formula & case & functional & remark & result \\
\hline
N on O's site near the interface of amorphous Al2O3 on amorphous InGaZn4O7 & 2.2 Å into the amorphous InGaZn4O7 from interface 1, at a site bonded to 4 Zn & HSE06 & one site in one model; this method missed its lab check & isotropic N-14 hyperfine coupling constant of the atom with the largest spin density, charge state +2 41.7 MHz \\
an O vacancy with 2 N in place of 2 O beside it near the interface of monoclinic HfO2(001) on amorphous SiO2 & 0.7 Å into the monoclinic HfO2 from interface 1 & HSE06 & one site in one model; this method missed its lab check & isotropic N-14 hyperfine coupling constant of the atom with the largest spin density, charge state +1 30.6 MHz \\